First-principles data

Formula, Space group, System, Functional, Result
BaS₂Zn, Pnma, "start: r²SCAN, carriers: electrons", G₀W₀@r²SCAN, "me* (G0W0, lightest direction) 0.32 mₑ; G₀W₀ conduction-band effective mass in the heavy-mass direction 1.06 mₑ; electron DOS effective mass (G0W0) 0.54 mₑ; assured electron density-of-states effective mass (G0W0) 0.54 mₑ; G₀W₀ conduction-band complexity factor 1.1; assured G₀W₀ conduction-band complexity factor 1.1"
MgSiAsP, I212121, "start: r²SCAN, carriers: electrons", G₀W₀@r²SCAN, "me* (G0W0, lightest direction) 0.35 mₑ; G₀W₀ conduction-band effective mass in the heavy-mass direction 0.40 mₑ; assured electron density-of-states effective mass (G0W0) 0.36 mₑ; G₀W₀ conduction-band complexity factor 1; assured G₀W₀ conduction-band complexity factor 1"